A (10-11) slab of ordered Cs0.25K0.75 [P63/mmc] was studied in r2SCAN+rVV10, where its surface formation energy equals 0.13 J m⁻².

Ta4In [R-3m] was studied in r2SCAN, where its mass per unit volume equals 14.92 g/cc, its formation energy with respect to competing phases equals 118 meV per atom, its cohesive energy equals 6.73 eV atom⁻¹ and its N(EF) equals 0.99 per eV per atom.

Ca6Cu2Sn7 [C2/m] was studied in r2SCAN, where its mass per unit volume equals 4.98 g/cc, its formation energy with respect to competing phases equals -5 meV per atom, its cohesive energy equals 3.49 eV atom⁻¹ and its N(EF) equals 0.27 per eV per atom.

Within HSE06, Cs2NaSbCl6 double perovskite is found to have a calculated minimum vertical gap between the valence and conduction bands of 4.08 eV and a calculated band gap with SOC of 3.79 eV.

NbTe5 [Cmcm] was studied in r2SCAN+rVV10, where its mean atomic volume equals 32.2 Å^3/atom.

Ce2ZnBi4 [P-4m2] was studied in r2SCAN+rVV10, where its mean atomic volume equals 29.5 Å^3/atom.

Within r2SCAN+rVV10, against HSE06's band edges, N on S's site in Mg2CdSeS2 [Cmc21] is found to have a donor CTL below the CB minimum of 2.83 eV, an acceptor energy level EA measured from the top of the valence band of 0.87 eV and an ionization energy of the deepest defect level, measured from the nearer band edge of 0.87 eV.

Within PBEsol, Sc4HfN4 [I4/m] is found to have a mass per unit volume of 6.10 g/cc, a formation energy with respect to competing phases of 34 meV per atom and a N(EF) of 0.27 per eV per atom.